Simulation summary

1. Pd2Au2AgCu2 intermetallic (C2/m, #12), (001) surface plane, t_film = 17.7 Å: DFT-LDA DOS within ~0.2 eV of EF 0.318 states/eV per atom
2. CsCl-type CdLu(110) (Pm-3m, #221), t_film = 12.8 Å: DFT (PBEsol) DOS within ~0.2 eV of EF 0.903 states/eV per atom
3. Sc5Ru4Au intermetallic (P4/mmm, #123), (101) surface plane, t_film = 9.4 Å: DFT (PBEsol) DOS within ~0.2 eV of EF 0.788 states/eV per atom
4. Pt4Au intermetallic (I4/m, #87), (100) surface plane, t_film = 9.4 Å: r2SCAN meta-GGA DOS within ~0.2 eV of EF 1.525 states/eV per atom
5. CoPt5 intermetallic (P-62m, #189), (10-10) surface plane, t_film = 12.3 Å: WC DOS within ~0.2 eV of EF 1.650 states/eV per atom, spin polarization near EF -25.01 %, maximum local spin moment 2.085 μB
6. CGe3 (Imm2, #44): DFT (PBEsol) DOS within ~0.2 eV of EF 0.288 states/eV per atom
7. MnP-type GePd (Pnma, #62): r2SCAN meta-GGA DOS within ~0.2 eV of EF 0.248 states/eV per atom
8. Hf2PSe (R3m): DFT-LDA DOS within ~0.2 eV of EF 0.601 states/eV per atom, average Fermi velocity 4.676 10⁵ m/s
9. Pt5In (Cmmm), (010) surface, 6.0 Å film: HSE06 hybrid DFT (remark: doubtful) DOS within ~0.2 eV of EF 0.522 states/eV per atom
10. ordered Mg0.5Zn0.5Sc(110) (Fm-3m, #225), t_film = 4.8 Å: r2SCAN meta-GGA DOS within ~0.2 eV of EF 1.027 states/eV per atom
11. Cu8Al3 intermetallic (C2/m, #12), (100) surface plane, t_film = 11.9 Å: HSE06 hybrid DFT DOS within ~0.2 eV of EF 0.301 states/eV per atom
12. titanium rhodium arsenide (TiRhAs) (P-62m, #189), (10-10) surface plane, t_film = 16.7 Å: DFT (PBEsol) DOS within ~0.2 eV of EF 0.810 states/eV per atom